Calculated properties

| Formula | Symmetry | Case | Functional | Remark | Result | experiment |
|---|---|---|---|---|---|---|
| Ba4AsBr5 | Immm | - | DFT-r2SCAN | - | mean electron mass 0.50 m_e | - |
| Ti2Ni9Zn | P4/mmm | neutral Ti vacancy, 48-atom cell | DFT-r2SCAN | - | density of states within about 0.4 eV of the Fermi level 0.671 states/eV per atom; spin polarisation near the Fermi level -49.63 %; net spin moment of the cell 8.048 μB; largest spin moment on one atom 0.481 μB | - |
| Cu4Nb5Si4 | I4/m | Pd_Cu, 1-in-12 replacement | DFT-HSE06 | - | density of states within about 0.4 eV of the Fermi level 0.267 states/eV per atom | - |
| Pd2PtMg3 | P4/mmm | - | DFT-HSE06 | - | calculated band gap 0.00 eV | - |
| MgV2Rh3 | P4/mmm | - | r2SCAN+rVV10 | - | energy of formation -0.43 eV/atom | - |
| tetragonal MoSrO4 | - | Cd_Mo, 1-in-4 replacement | DFT-r2SCAN | - | net spin moment of the cell 4 μB; largest spin moment on one atom 0.728 μB | - |
| Mo5NbTaP7 | P3m1 | Cl_P (site 2 of 7), 1-in-21 replacement | DFT-HSE06 | - | substitution energy 2.83 eV | - |
| Ge3Te4 | - | (001) thin film, thickness: approx. 12 Å | DFT-HSE06 | - | calculated band gap 0.00 eV | - |
| PbGe2Br6 | R-3m | neutral Ge interstitial, 36-atom cell | HLE17 | - | calculated widest gap near the Fermi level 1.575 eV; calculated gap between filled and empty levels 0.968 eV | - |
| Mo3Ta2S10 | - | v_S^{0} (site 1 of 5) in a sheet, 30-atom supercell | DFT-r2SCAN | - | work function 5.78 eV | - |
| AgK2Cs3Sb2 | R-3m | Au_Ag, 1-in-4 replacement | B3LYP | - | calculated widest gap near the Fermi level 1.767 eV; calculated gap between filled and empty levels 1.767 eV | - |
| InAuCd | F-43m | - | DFT-r2SCAN | - | lattice constant a 6.529 Å; density 10.12 g/cm³; mean distance to the nearest neighbour 2.827 Å; mean distance from In to its 4 nearest neighbours 2.827 Å | - |
| GaIn5As2Sb4 | Cm | Ti_In (site 2 of 5), 1-in-15 replacement | DFT-r2SCAN | - | lattice constant a 19.54 Å; lattice constant b 4.474 Å; lattice constant c 8.889 Å; mean distance from the doped site to its 4 nearest neighbours 2.660 Å; change in volume per atom -0.936 % | - |
| CoSrGe2O6(001) surface | C2/c | film 10.5 angstroms in thickness | PBEsol+DMFT | - | calculated band gap 3.12 eV | - |
| Ni3PtFe3Mn | Imm2 | - | DFT-PBEsol | - | density of states within about 0.4 eV of the Fermi level 1.083 states/eV per atom; spin polarisation near the Fermi level 3.81 %; largest spin moment on one atom 2.654 μB | - |
| In8Sr | I4/mmm | - | DFT (LDA) | - | density of states within about 0.4 eV of the Fermi level 0.445 states/eV per atom | - |
| SnGa2ZnN4 | I-4 | Sn_Zn^{0}, 40-atom supercell | DSH | - | calculated widest gap near the Fermi level 1.481 eV; calculated gap between filled and empty levels 0.452 eV | - |
| GaMnGe | P4/nmm | - | DFT-r2SCAN | - | density of states within about 0.4 eV of the Fermi level 0.459 states/eV per atom; spin polarisation near the Fermi level -18.26 %; largest spin moment on one atom 3.319 μB | ordered moment 1.66 μB (Cu2Sb type, for Mn, M(I) site) |
| ordered Zr0.5Ti0.5VN2 | R-3m | - | DFT-PBEsol | - | bulk modulus 305 GPa | - |
| Bi2MnTe4 | P-1 | v_Bi^{0} (7-fold site), 28-atom supercell | optPBE-vdW | not the ground state | calculated gap between filled and empty levels 0.000 eV | - |
| GaCuNiLa | R3m | - | DFT-PBEsol | - | bulk modulus 88 GPa | - |
| Bi2SnMg(110) surface | I-42d | film 7.1 angstroms in thickness | DFT-r2SCAN | - | ionization energy 4.59 eV | - |
| TiZr5HfN7 | Cm | P_N (site 2 of 7), 1-in-21 replacement | HSEsol | - | density of states within about 0.4 eV of the Fermi level 0.294 states/eV per atom | - |
| ScYSe2(11-20) surface | R3m | film 9.6 angstroms in thickness | DFT-PBEsol | - | work function 3.22 eV | - |
| SnO2(001) surface | Fd-3m | film 9.0 angstroms in thickness | LAK | - | ionization energy 6.53 eV | SnO2 (P42/mnm): ionisation energy 7.9 eV (valence band maximum relative to vacuum) |
| AuPt3La4 | Pmm2 | Pt_La^{0} (next to 7 Pt), 32-atom supercell, referenced to the pure elements | DFT-r2SCAN | doubtful | defect formation energy 2.04 eV | - |
| Ti5Se4(110) surface | I4/m | film 20.3 angstroms in thickness | DFT-PBEsol | - | surface energy 0.65 J/m2 | - |
| InB5P3As3 | Cm | neutral As vacancy (next to 4 B), 36-atom cell, from the pure elements | PET-MAD-S 1.6 (machine-learned potential) | - | defect formation energy 4.29 eV | - |
| BiHgCsF6(11-20) surface | P312 | film 6.2 angstroms in thickness | DFT-HSE06 | - | ionization energy 8.19 eV | - |
| ordered In0.625Ga0.375P0.5As0.5 | P3m1 | Sn_In (site 3 of 5), 1-in-15 replacement | SCAN | - | calculated gap between filled and empty levels 0.000 eV | - |
| ordered Cs0.5Rb0.5Cd0.5Hg0.5Sb | P3m1 | H_i^{0}, 24-atom supercell, referenced to the pure elements | DFT-HSE06 | doubtful: it includes the strain energy of another functional's geometry | defect formation energy 1.03 eV | - |
| SrAs2Se3S | P1 | - | DD-r2SCANH | - | calculated band gap 1.96 eV | - |